First-principles data

| crystal | method | remark | thermochemical threshold energy at 0 K [eV] |
|---|---|---|---|
| gas-phase dissociative electron attachment e⁻ + SnH2Me → SnHMe⁻ + H | CCSD(T)//ωB97X-D3(BJ) | not checked against measurements | 1.03 |